DFT results

Q: What does DFT (PBEsol) give for diffusive transport of tantalum in the bulk of rhodium (remark: the same calculation in r2SCAN missed its lab check)?
A: The ΔE_sub of Ta relative to the most stable Ta state there is 0.00 eV and the energy of substitutional Ta paired with an Rh-site vacancy, relative to the lowest-energy Ta state there is 1.94 eV.